First-principles data

According to r²SCAN+rVV10, tin telluride (SnTe) [Pnma, no. 62] has a calculated least direct gap with spin-orbit coupling of 0.64 eV. In experiments on SnTe (Fm-3m), the band gap is 0.3 eV (0 K).
According to DFT (r2SCAN), a neutral Ta vacancy in Ta3Ni2Si [Fd-3m] (Ta-rich) has a defect formation energy of 2.60 eV.
At the DFT (r2SCAN) level, the (20-1) surface of FeNi [C2/m, no. 12] (outermost layer Ni, subsurface Fe) shows an outer atoms move out from slab middle (Ni) of -0.12 Å.
According to DFT (r2SCAN), the Sc_Y–Y_Sc double antisite in YSc3O6 [P21/m, no. 11] (charge: 0) has an energy to exchange two nearby atoms of 0.78 eV.